HSE06 hybrid DFT predicts that a (110)-oriented slab of Ru3MoSi2 (≈8-Å-thick layer, indices in the ordered crystal's lattice basis) has a calculated electronic band gap of 0.00 eV. rev-vdW-DF2 gives a neutral missing nitrogen atom (v_N) (next to 3 Mo and 3 Ti) in MoTi2HfN4 [#164] (simulation box of 32 atoms) a density of states N(E) averaged over approximately EF ± 0.4 eV of 0.550 states/eV per atom. HSE12 predicts that a cadmium-on-gold substitution (Cd_Au) in AuY2 [#62] (on 1 of 8 sublattice sites) has a density of states N(E) averaged over approximately EF ± 0.4 eV of 0.552 states/eV per atom. DFT-LDA predicts that Ti4Si2CN [#164] has a density of states N(E) averaged over approximately EF ± 0.4 eV of 0.420 states/eV per atom. r2SCAN meta-GGA gives a neutral missing tungsten atom (v_W) (site 2 of 2) in W2NbTiN4 [#25] (32-atom simulation cell, with respect to the elemental phases) a defect formation enthalpy ΔHf of -1.40 eV. HISS predicts that a copper-on-beryllium substitution (Cu_Be) in ordered BeCl1.5I0.5 [#8] (on 1 of 12 sublattice sites) has a calculated widest band gap in the vicinity of the Fermi level of 4.533 eV, a calculated energy gap between occupied and unoccupied states of 2.214 eV, a total magnetization of the cell of 1 Bohr magnetons and a maximum atom-resolved spin moment of 0.627 Bohr magnetons. r2SCAN+rVV10 gives the (101) surface of CuFe2Zr3 [#123] (d_slab = 8.9 Å) an electron work function of 3.78 eV. MACE-MPA-0 (machine-learned potential) gives HgP2 [P63/mmc] a formation energy from the elements of 0.03 eV per atom.